[r2SCAN+rVV10] CrSiS3 (R-3): shear modulus = 26 GPa, Young's modulus = 65 GPa
[r2SCAN meta-GGA] CaHf4N6 (C2/m): bulk modulus = 157 GPa
[r2SCAN+rVV10] ZnInAsSe (01-18) (R3m): surface energy = 0.60 J/m²
[r2SCAN0] Sr16SbSi7O32 (P1) (remark: the magnetic order is undecided): largest atomic moment = 0.18 μB, magnetisation = 0.01 T
[r2SCAN+rVV10] LuIn7Se20 (Cm): energy of formation = -0.53 eV per atom
[the study of adsorption in HSE06 (starting from r2SCAN's structures)] Ca5Al2Sb6 (041) (Pbam): adsorption energy of CO by HSE06 = -0.27 eV
[r2SCAN with spin-orbit coupling] Mg3ZnTe4 (P-43m): band gap with spin-orbit coupling in r2SCAN = 2.18 eV
[an optimally tuned hybrid (PBE-based)] beta-Ge3N4 (P63/m): tuned share of exact exchange at short range = 21.6 %, spread of the Wannier function that it's tuned on = 1.30 Å²
[HSE06 hybrid DFT] HfGe2O6 (C2/c): computed band gap = 5.97 eV
[r2SCAN meta-GGA] delafossite PrCuO2 (01-12): adsorption energy of H2O on a metal or metalloid ion = -0.85 eV, adsorption energy of NH3 on a metal or metalloid ion = -0.82 eV, adsorption energy of H2O on a metal or metalloid ion less that of NH3 = -0.02 eV
[r2SCAN+rVV10] Pd2Sb (Cmc21), interstitial H: binding energy of one added H atom = -0.41 eV, volume that one added H atom takes up = 4.9 Å³, change of the cell's net moment with one H atom added = 0.00 μB
[r2SCAN meta-GGA] HgZnO2 (R-3m), temperature: 300: lattice thermal conductivity along c at 300 K by the Boltzmann equation in r2SCAN = 11.09 W/(m K)
[r2SCAN+U] Li4Ni3Fe3W2O16 (Cm): volume = 10.2 Å³ per atom
[DD-r2SCANH] lithium chloride (LiCl) (P6_3mc): excess of the least direct gap over the band gap by DD-r2SCANH = 0.00 eV
[r2SCAN meta-GGA] YCu3S3 (11-23) (R-3): surface energy = 0.44 J/m²
[r2SCAN meta-GGA] Mg8Hg4Zn4TeS15 (010) (Cm): surface energy = 0.64 J/m²
[r2SCAN meta-GGA] BaNi12B6 (R-3m), interstitial silicon: change of the cell's net moment with one Si atom added = 0.00 μB
[r2SCAN meta-GGA] FeGa2Al6 (P4/nbm): energy of formation = 0.01 eV per atom
[r2SCAN meta-GGA] V2Cr2C3 (C2/m): bulk modulus = 200 GPa
[r2SCAN meta-GGA] Cu2ZnSnTe3Se (P1): energy of formation = -0.32 eV per atom
[r2SCAN+rVV10] CsAg (R-3m): barrier to sliding = 0.00 meV/Å², barrier to sliding, at the harder gap if there are two = 0.00 meV/Å²
[r2SCAN meta-GGA] Ti2SnN (P6_3/mmc): density = 6.54 g/cm³, energy above competing phases = 9 meV/atom, cohesive energy = 5.50 eV/atom, states at Fermi level = 0.71 per eV per atom
[r2SCAN meta-GGA] antiperovskite Fe3CuN: largest atomic moment = 2.51 μB, magnetisation = 1.72 T, size of the spin polarisation at Fermi level = 74 %, lead of parallel spins over the best other order = 21 meV per magnetic atom [experiment: Fe3CuN (Pm-3m): saturation magnetisation = 1.6992 T (300 K, 10 nm thick polycrystalline film)]
[r2SCAN meta-GGA] Fe2CoAl (Immm): density = 6.92 g/cm³, energy above competing phases = 51 meV/atom, cohesive energy = 4.65 eV/atom, states at Fermi level = 0.57 per eV per atom